DFT results

| compound | symmetry | case | method | remark | WF [eV] |
|---|---|---|---|---|---|
| rhombohedral cobalt sesquiselenide (0001) surface | R-3c | 10.3-Å-thick slab | DFT (PBEsol) | - | 4.81 |
| VWTaC3 | P3m1 | (11-20) surface, 9.2 Å film | DFT (PBEsol) | - | 4.45 |
| Zn3HfMg2 | - | (101)-oriented film, slab thickness ca. 12 Å, Miller indices {310} in the underlying cubic lattice, Ca substitution at the outermost Mg positions | DFT (PBEsol) | - | 3.30 |
| tetragonal InCu8 (100) surface | I4/mmm | 7.8-Å-thick slab | DFT-LDA | - | 4.55 |
| tetragonal AlTa2O6 (001) surface | P4_2/mnm | 13.4-Å-thick slab | vdW-DF2 | - | 5.26 |
| tetragonal Ir5Mo4Mg (101) surface | P4/mmm | 11.0-Å-thick slab | HSE06 hybrid DFT | - | 4.25 |
| Ir3Rh | Pm-3m | (111) surface, 4.4 Å film | DFT (PBEsol) | - | 5.45 |
| TiW2 | I4/mmm | (001) surface, 4.7 Å film | r2SCAN meta-GGA | - | 3.66 |
| rhombohedral In2Zn2Mg2Sr (11-20) surface | R-3m | 11.5-Å-thick slab | r2SCAN+D3(BJ)+SOC | - | 3.75 |
| monoclinic RhFe5 (100) surface | C2/m | 4.3-Å-thick slab | r2SCAN meta-GGA | - | 3.61 |
| ThAu2In | - | (110) film, about 12 Å thick, with Pd for the outermost Au | DFT (PBEsol) | - | 3.39 |
| Zn2ZrSc | - | (010)-oriented film, slab thickness ca. 14 Å, Miller indices {110} referred to the underlying cubic lattice | HSE06 hybrid DFT | - | 4.08 |
| tetragonal NbTa2Hf2C5 (001) surface | I4/mmm | 11.2-Å-thick slab | DFT (PBEsol) | doubtful | 3.58 |
| PdZn5 | Cmmm | (010) surface, 17.3 Å film | N12 | - | 4.11 |
| tetragonal NbTa4Ge3 (100) surface | I4/mcm | 10.1-Å-thick slab | optB88-vdW | - | 4.75 |
| tetragonal Ga2Pt4Sr (001) surface | P4_2/mnm | 10.0-Å-thick slab | r2SCAN meta-GGA | - | 4.18 |
| tetragonal PdSrSb (100) surface | I4_1md | 6.7-Å-thick slab | TASK | - | 2.87 |
| tetragonal ZnTi5Sb2 (101) surface | I4/mcm | 11.4-Å-thick slab | DFT-LDA | - | 3.62 |
| tetragonal AlNi2Hf2Sb (010) surface | I-42d | 10.5-Å-thick slab | EV93 | - | 3.53 |
| Fe4Al3 | - | (001) film, about 10 Å thick ({100} on the underlying cubic axes) | PBEsol+SOC | - | 3.74 |
| Nb2Ta | - | (001)-oriented film, approximately 10 Å thick | SCAN+rVV10 | - | 3.80 |
| monoclinic Al4Cu2Ti3 (001) surface | C2/m | 20.3-Å-thick slab | BEEF-vdW | - | 4.38 |
| monoclinic Au3Pd2Ca2 (001) surface | C2/m | 12.8-Å-thick slab | r2SCAN+SOC | - | 4.46 |
| cubic TaGe (001) surface | P2_13 | 12.7-Å-thick slab | DFT (PBEsol) | - | 4.23 |
| hexagonal BiPtBa (11-20) surface | P6_3/mmc | 4.7-Å-thick slab | r2SCAN meta-GGA | - | 3.53 |
| tetragonal AgRuZrSc (110) surface | P4mm | 6.7-Å-thick slab | DFT (PBEsol) | - | 3.98 |
| MnPd2Sn | Fm-3m | (110) surface, 6.7 Å film | HSE06 hybrid DFT | - | 4.49 |
| rhombohedral InAu4Sc2Mg (11-20) surface | R-3m | 7.0-Å-thick slab | SOGGA | - | 4.01 |
| orthorhombic AuPd2La (001) surface | Pmma | 13.7-Å-thick slab | DFT (PBEsol) | - | 3.90 |
| Sr2CuO2ClBr | I4mm | (100) surface, 5.9 Å film | HSE06 hybrid DFT | doubtful | 4.60 |
| tetragonal Sn4AgMg5 (110) surface | P4/mmm | 4.7-Å-thick slab | DFT (PBEsol) | - | 4.06 |
| triniobium octabromide | - | neutral Br monovacancy (VBr) (site 2 of 4) in a sheet, 33-atom supercell | DFT (PBEsol) | - | 4.34 |